At the r²SCAN+rVV10 level, a surface Co atom (bonded to H and 9 Co; level with the adsorbate-free surface's top heavy atom; one of 3 alike) beside reacted HI (split into I (on Co) and H (on Co)) on bare Co(0001) slab (adsorbed at an areal density of 1.19/nm²) (remark: other products may be lower) shows a r(Co-H) of 1.75 Å, a smallest bonded Co–Co distance of 2.42 Å and a longest Co-Co bond distance of 2.48 Å.